DFT results

Formula	Space group	Functional	Result	measured
CsBF4	Pnma	r2SCAN+rVV10	ρ_calc 3.60 g cm⁻³; E_hull (compound itself excluded from the hull) -229 meV atom⁻¹; atomisation energy per atom 5.06 eV per atom	density 3.305 g/cm³ (barite type)
Zn₈CrTa₇O₂₈	P1	r2SCAN	ρ_calc 7.03 g cm⁻³; E_hull (compound itself excluded from the hull) 25 meV atom⁻¹; atomisation energy per atom 5.89 eV per atom	-
NdMg3	Fm-3m	r2SCAN	ρ_calc 3.57 g cm⁻³; E_hull (compound itself excluded from the hull) -34 meV atom⁻¹; total density of states (TDOS) at E_F 0.45 per eV per atom	-
ZrMnGe	Pnma	r2SCAN	ρ_calc 7.08 g cm⁻³; E_hull (compound itself excluded from the hull) 6 meV atom⁻¹; atomisation energy per atom 4.97 eV per atom; total density of states (TDOS) at E_F 0.27 per eV per atom	-
Ge₅Te₄Se	I4/mmm	r2SCAN+rVV10	ρ_calc 6.24 g cm⁻³; E_hull (compound itself excluded from the hull) 71 meV atom⁻¹; atomisation energy per atom 3.32 eV per atom	-
MnPt₅	Cmmm	r2SCAN	ρ_calc 18.89 g cm⁻³; E_hull (compound itself excluded from the hull) -4 meV atom⁻¹; atomisation energy per atom 5.63 eV per atom; total density of states (TDOS) at E_F 0.77 per eV per atom	-
arsenolite (arsenious oxide)	-	r2SCAN+rVV10	ρ_calc 4.03 g cm⁻³; atomisation energy per atom 4.23 eV per atom	density 3.865 g/cm³ (arsenolite (cubic), 298 K), cohesive energy 4.1007 eV per atom (arsenolite, 0 K)
kesterite Cu2ZnSnSe4	I-4	r2SCAN	ρ_calc 5.64 g cm⁻³; E_hull (compound itself excluded from the hull) 6 meV atom⁻¹; atomisation energy per atom 3.30 eV per atom	density 5.689 g/cm³ (tetragonal)
BiTe	P-3m1	vdW-DF-cx	ρ_calc 8.24 g cm⁻³; E_hull (compound itself excluded from the hull) 4 meV atom⁻¹; total density of states (TDOS) at E_F 0.02 per eV per atom	density 8.16 g/cm³ (tsumoite, measured specific gravity)
KSr2Si4O10F	P-1	r2SCAN	ρ_calc 3.28 g cm⁻³; E_hull (compound itself excluded from the hull) -5 meV atom⁻¹; atomisation energy per atom 6.08 eV per atom	-
K₂Y₂Bi₂S	I4/mmm	r2SCAN+rVV10	ρ_calc 4.78 g cm⁻³; E_hull (compound itself excluded from the hull) 30 meV atom⁻¹; atomisation energy per atom 3.90 eV per atom; total density of states (TDOS) at E_F 0.18 per eV per atom	-
Co₃In₇	Im3̄m	r2SCAN	ρ_calc 8.16 g cm⁻³; E_hull (compound itself excluded from the hull) 49 meV atom⁻¹; atomisation energy per atom 3.06 eV per atom; total density of states (TDOS) at E_F 0.40 per eV per atom	-
Ba₁₅CaCu₁₆O₂₄	Cm	r2SCAN	ρ_calc 5.00 g cm⁻³; E_hull (compound itself excluded from the hull) 54 meV atom⁻¹; atomisation energy per atom 4.75 eV per atom	-
Sc₂Rh₃Au₃	Pmmm	r2SCAN	ρ_calc 12.76 g cm⁻³; E_hull (compound itself excluded from the hull) -1 meV atom⁻¹; atomisation energy per atom 5.04 eV per atom; total density of states (TDOS) at E_F 0.84 per eV per atom	-
La₄Ni₃FeO₁₂	P1̄	r2SCAN	ρ_calc 7.10 g cm⁻³; E_hull (compound itself excluded from the hull) -1 meV atom⁻¹; atomisation energy per atom 5.99 eV per atom; total density of states (TDOS) at E_F 0.11 per eV per atom	-
ScMo	Fd3̄m	r2SCAN	ρ_calc 6.45 g cm⁻³; E_hull (compound itself excluded from the hull) 177 meV atom⁻¹; atomisation energy per atom 4.65 eV per atom; total density of states (TDOS) at E_F 1.61 per eV per atom	-